| crystal | space group | system | theory | E_ads(H) from the RPA [eV] | RPA adsorption energy of CO [eV] | RPA relative adsorption energy E_ad(H) − E_ad(CO) [eV] |
|---|---|---|---|---|---|---|
| Pd2Th | I4/mmm, #139 | (0 0 1) slab, sites: 1 | RPA, on RPBE's structures | -0.42 | -0.28 | -0.13 |